Compound; Space group; Theory; Formation energy [eV per atom]
RuIrGaSi; F-43m; r²SCAN; -0.51
ordered CaMg0.5Zn1.5Pt2; P-4m2, #115; r²SCAN; -0.79
Ru3ZrSc2; P-3m1, #164; r²SCAN; -0.66
PtNaAtO6; P312, #149; r²SCAN; -0.66
RbLiTiI6; P312; r2SCAN+rVV10; -1.11
Ga5PdIr4; P4/mmm, #123; r²SCAN; -0.46
Ag2Mg3Sr; P6/mmm, #191; r²SCAN; -0.19
NbNiZn; P-62m; r²SCAN; -0.22
Al8Au3Y3; C2/m, #12; r²SCAN; -0.63
Rb2N2Te; C2/c; r2SCAN+rVV10; -0.77
Ag3PtCa4; Pm, #6; r²SCAN; -0.49
LiLa2ThS5; Cmc21; r²SCAN; -2.23
Pd3La3Si; C2/m, #12; r²SCAN; -0.85
ReY3O8; P21/c, #14; r²SCAN; -3.13
Pd5PtAl2; Pbam; r²SCAN; -0.62
C14H11IN2S; P-1; r2SCAN+rVV10; 0.04